First-principles data

Ge2 Hf1 Pt7 (I4/mmm, tetragonal) | DFT (r2SCAN) | mean Bader effective charge Q_B of Hf: 2.03 e | mean Bader effective charge Q_B of Pt: -0.52 e | mean Bader effective charge Q_B of Ge: 0.81 e
Al3 Hf3 Ir2 Ni1 (P-62m, hexagonal) | DFT (r2SCAN) | atomic volume: 16.4 Å³ per atom